Simulation summary

CuAg3Cd2I8 (C2) was studied in DFT-PBEsol, where its alloy formation enthalpy from the I-42m parent compounds Ag2CdI4 and Cu2CdI4 equals 1.164 meV atom⁻¹.